Computed values

- triclinic Ag3Cl2CoF6 in P-1: r2SCAN+U magnetic moment 0.00 μB/atom
- monoclinic Cr2La2NSi2 in C2/m: r2SCAN magnetic moment 0.00 μB/atom
- orthorhombic KInF4 (potassium indium fluoride) in Pnma: r2SCAN formation energy -2.94 eV/atom
- OsCl4 in Cmmm: r2SCAN+rVV10 electrons per atom (filled shells, Os 5d) 6.1, band centre from the valence band top (filled shells, Os 5d) -2.96 eV, electrons per atom (filled shells, Cl 3p) 5.3, band centre from the valence band top (filled shells, Cl 3p) -3.17 eV
- tetragonal La2MnRh4Ge3 (lanthanum manganese rhodium germanide) in P-4m2: r2SCAN resistivity times mean free path along worst axis 38.8 ×10⁻¹⁶ Ω m²
- cubic intermetallic LaIn2 in Fd-3m: r2SCAN mean Bader charge (La) 1.19 e, mean Bader charge (In) -0.59 e
- hexagonal Lu2O2Se in P6_3/mmc: r2SCAN mean Bader basin volume (Lu) 12.6 Å³, mean Bader basin volume (O) 13.8 Å³, mean Bader basin volume (Se) 28.3 Å³
- monoclinic intermetallic CuAg2In2 in C2/c: r2SCAN formation energy 0.02 eV/atom
- orthorhombic BF4Rb in Pnma: r2SCAN mean Bader charge (Rb) 0.94 e, mean Bader charge (B) 2.52 e, mean Bader charge (F) -0.86 e
- tetragonal intermetallic BaPtZn2Sn in I4mm: r2SCAN colour CIELAB (L*) 85, colour CIELAB (a*) -4, colour CIELAB (b*) 8, colour CIELAB (C*) 9
- orthorhombic TaRuP (tantalum ruthenium phosphide) in Pnma: r2SCAN mean Bader basin volume (Ta) 13.1 Å³, mean Bader basin volume (Ru) 14.7 Å³, mean Bader basin volume (P) 14.1 Å³
- tetragonal AsCuSiZr in P4/nmm: r2SCAN permittivity at 633 nm (ε1) 8.0, permittivity at 633 nm (ε2) 19